Calculated properties

Calculations on Mn3Fe2 (R-3m) with DFT-r2SCAN yield a formation energy per atom of 0.2 eV atom⁻¹.
Calculations on RbZr2Ti4Si10AsTe (Imm2) with DFT-r2SCAN yield a formation energy per atom of -0.7 eV atom⁻¹.